DFT results

MACE-MPA-0 (machine-learned potential) gives Cs3AuGe4 (Pmmn) an E_form of -0.29 eV per atom.